HSE06 run on Cu₂ScGaO₄ (P-3m1) finished: calculated VBM–CBM gap = 2.5 eV